| Crystal | Functional | Remark | Intrinsic activation energy of the surface step, from the adsorbed reactant [eV] |
|---|---|---|---|
| side-chain bond scission in cyclo[C(C(CH)(CH2))CCHC(CH2)CHCH]* to form cyclo[C(C(C)(CH2))CCHC(CH2)CHCH]* and H* on Ru(10-15) | r2SCAN+rVV10//rev-vdW-DF2 | the same calculation in rev-vdW-DF2 missed its lab check | 0.96 |